Simulation summary

[AM05] BaCaRuO₄ (barium calcium ruthenium oxide) (I4mm, #107), (001) biaxial strain, ε = -2%: density of states within about 0.2 eV of the Fermi level = 0.445 states/eV per atom
[PBE] ZrWC₂ (zirconium tungsten carbide) (P6̄m2, #187): density of states within about 0.2 eV of the Fermi level = 0.654 states/eV per atom, mean Fermi velocity = 3.028 10⁵ m/s